Computed values

r²SCAN gives VFe4Co (P4/mmm) a bulk modulus B0 of 166 GPa.

HSE06 predicts that Ti2V4O9 (P-3c1) has a highest Γ-point phonon frequency without LO–TO splitting (HSE06) of 708 1/cm, a HSE06 integrated intensity of the strongest infrared band of 7519 km/mol per formula unit, a summed intensity of all IR-active modes per unit volume with the HSE06 hybrid functional of 143.49 km/mol per Å³, a fraction of the total IR intensity in the strongest line (HSE06) of 34 % and a HSE06 frequency of the most intense IR mode of 443 1/cm.

G0W0 from r2SCAN predicts that silver orthosilicate (P42/n) has a Nv*K* (electrons, G_0W_0) of 1, a minimum eigenvalue of the G0W0 electron effective mass tensor of 0.70 m₀, a G0W0 electron effective mass along the heaviest direction of 1.12 m₀, an assured Nv*K* for electrons from one-shot GW of 1 and an assured DOS mass md* for electrons from G₀W₀ of 0.80 m₀.

r²SCAN predicts that rock-salt magnesium sulphide (Fm-3m) has a calculated Kane energy parameter of the lowest vertical band-to-band transition of 15.59 eV.

r²SCAN predicts that Y2Mn5Co12 (R3m) has a net magnetization of 1.94 μB per atom.

linear response in PBEsol gives TiNb3C4 (Cmmm) an electron-phonon coupling parameter λel-ph of 0.64.

r²SCAN gives K3Tl(TeO3)2 (P-3) a bulk modulus B0 of 27 GPa.

r²SCAN gives Ba5Pa3O12 (P-62m) an elastic shear modulus of 45 GPa and an elastic modulus (E) of 115 GPa.

r²SCAN predicts that Gd5Te7(2-11) surface (P-1) has a specific surface energy of 0.39 J/m^2.

Boltzmann equation in PET-OMat, on a structure that the potential relaxed and DFT didn't gives Gd2HfO5 (Cmcm) (temperature: 300) (remark: without scattering by spins) a direction-averaged lattice thermal conductivity at room temperature from the phonon BTE with a machine-learning interatomic potential of 7.76 W/m·K, a lattice contribution to the thermal conductivity at room temperature, maximum over all directions (Boltzmann transport, machine-learnt potential) of 9.12 W/m·K, a lattice thermal conductivity along the least conductive direction at room temperature (BTE, machine-learned potential) of 5.49 W/m·K, a κph anisotropy ratio (max/min, 300 K, MLFF + BTE) of 1.66, an orientation-averaged phonon thermal conductivity at room temperature excluding phonon-isotope scattering (BTE with MLIP force constants) of 7.79 W/m·K and a lattice thermal conductivity κa at room temperature (Boltzmann transport, ML potential) of 9.12 W/m·K.

HSE06 gives KCuZnTe2 (I-4m2) a highest Γ-point phonon frequency without LO–TO splitting (HSE06) of 184 1/cm, a HSE06 integrated intensity of the strongest infrared band of 237 km/mol per formula unit, a summed intensity of all IR-active modes per unit volume with the HSE06 hybrid functional of 4.38 km/mol per Å³, a fraction of the total IR intensity in the strongest line (HSE06) of 39 % and a HSE06 frequency of the most intense IR mode of 106 1/cm.

r²SCAN gives lanthanum zirconate pyrochlore a mass per unit volume of 6.01 g/cm^3, a signed distance to the hull of all other phases (positive above) of -57 meV atom⁻¹ and a cohesive energy Ec of 7.36 eV/atom. As measured, it has a density of 6.05 g/cm³ (pyrochlore, ceramic, theoretical X-ray density, XRD lattice constant).

Boltzmann equation in the hybrid HSE06 predicts that Ca2NdNbO6 (Pc) (temperature: 300) has an orientationally averaged κph at room temperature from the BTE with HSE06 force constants of 1.52 W/m·K, a lattice thermal conductivity along the least conductive direction at room temperature (BTE, HSE06) of 1.46 W/m·K, a lattice thermal conductivity anisotropy ratio κ_max/κ_min at room temperature (BTE, HSE06) of 1.11, a mean frequency-normalised phonon linewidth at room temperature from HSE06 Boltzmann transport of 5.69 % and a relative weight of the Wigner coherence term in κ_lat at room temperature (BTE with the HSE06 hybrid functional) of 42.29 %.

r2SCAN, without spin-orbit coupling, over all directions gives CaAs2O6 (P-31m) a CBM effective mass of 0.49 m₀.

r2SCAN+rVV10 gives AgIn2AsTe2(001) surface (I-4m2) (remark: may be polar) a specific surface energy of 0.90 J/m^2.

r2SCAN+rVV10 gives ZrMnSi(101) surface (Pnma) a specific surface energy of 2.44 J/m^2.

r2SCANh gives BiScO4 (I41md) a calculated smallest direct gap of 1.28 eV, a calculated energy gap including spin-orbit interaction of 1.31 eV, a mass per unit volume of 6.87 g/cm^3 and a signed distance to the hull of all other phases (positive above) of 45 meV atom⁻¹.

r2SCAN+rVV10, for the best-conducting or the mean polarisation predicts that Y3Se4 (C2/m) has an Epl of the lowest plasmon mode (best-conducting or average polarization) of 1.39 eV.

r²SCAN predicts that AcBN2 (P-1) has an electronic contribution to the dielectric constant from r2SCAN of 5.77.

HSE06 gives SbSeS5 (P1) a calculated smallest direct gap of 2.41 eV.

PBEsol, harmonic gives Rb2In2As2O (C2/m) (element: In) a minimum PBEsol ω_opt at Γ (< 0 if imaginary) of 57 1/cm, a PBEsol wavenumber of the highest mode at q = 0 with no LO-TO correction of 563 1/cm, a min ωph(q) over cell-doubling q (PBEsol, < 0 if imaginary) of 27 1/cm, a most negative imaginary-mode wavenumber calculated with the PBEsol functional (0 if none) of 0 1/cm, a highest phonon frequency calculated with PBEsol of 631 1/cm and an average phonon wavenumber in GGA-PBEsol of 135 1/cm.

r²SCAN gives MgZr2O5 (Cmcm) an average volume per atom of 13.5 Å3/atom.

r2SCAN+rVV10 predicts that anticotunnite rubidium sulphide(001) surface has a specific surface energy of 0.33 J/m^2.

r²SCAN gives orthorhombic strontium stannate (Pnma) a low-frequency dielectric constant of 15.9. In the lab, it shows a static permittivity of 18 (perovskite, ceramic, 293 K, at 1 MHz).

r²SCAN predicts that Ta2Pd(113) surface (Fmmm) has a work function φ of 4.61 eV.

r²SCAN predicts that Ca7Sn3N2 (Cmmm) has an average volume per atom of 24.0 Å3/atom.

r²SCAN gives Ag3Te2 (P-421m) an average volume per atom of 26.2 Å3/atom.

r2SCAN+U+rVV10 gives Li3Mn2Cl8 (C2/m) a formation energy from the elements of -1.68 eV/atom.

Boltzmann equation in r2SCAN+rVV10 predicts that CuPt-ordered In0.5Ga0.5P has a wave-like tunneling fraction of the lattice thermal conductivity at room temperature from the Boltzmann transport equation with r2SCAN of 0.20 %, a ratio of largest to smallest principal lattice thermal conductivity at room temperature from the phonon Boltzmann equation at the r²SCAN level of 1.11, a minimum over directions of the lattice thermal conductivity κl at room temperature from r2SCAN Boltzmann transport of 41.60 W/m·K, a r2SCAN BTE mode-averaged phonon linewidth normalized by frequency at room temperature of 0.46 % and an average lattice thermal conductivity at room temperature from the Boltzmann transport equation with r2SCAN of 44.72 W/m·K.

Boltzmann equation in the hybrid HSE06 predicts that Ca2Mn3O8 (C2/m) (remark: without scattering by spins) has a lattice thermal conductivity anisotropy ratio κ_max/κ_min at room temperature (BTE, HSE06) of 1.77, a lattice thermal conductivity along the least conductive direction at room temperature (BTE, HSE06) of 11.99 W/m·K, an orientationally averaged κph at room temperature from the BTE with HSE06 force constants of 17.06 W/m·K and a κl,avg (HSE06, T = 300 K, grain size 50 nm) of 7.9 W/m·K.

r²SCAN gives Zr3SiO8 (I-42m) an ω_max(Γ) without LO-TO splitting of 847 1/cm, a position of the strongest Raman peak between 120 and 400 cm⁻¹ of 353 1/cm, a differential Raman cross-section per unit volume of the most intense peak between 120 and 400 cm⁻¹ of 87.0 10⁻⁹ per cm and steradian, a fraction of the full spectrum's integrated Raman intensity due to the strongest line from 120 to 400 cm⁻¹ of 19 % and a total Raman dS/dΩ (non-LO modes, 120–400 cm⁻¹) of 160.1 10⁻⁹ per cm and steradian.

r2SCAN+rVV10 predicts that In4SbTe3 (I4/mmm) has a ratio of the two largest principal plasma energies (smaller/larger) of 1, a fraction of incident solar radiation absorbed by a flat surface of 41 %, a visible light transmittance of a film 10 nm thick of 20 %, a LSPR quality factor −ε′/ε″ (λ = 633 nm) of 0.00, a reflectivity at 633 nm of 47 % and a difference in reflectivity between polarization directions at a wavelength of 633 nm of 2 points.